{"formula": "Sc2InGaO6", "sg": "R3", "xc": "DFT (PBE)", "energy of mixing from ScInO3 and ScGaO3 in the R-3 structure [meV/atom]": 7.499}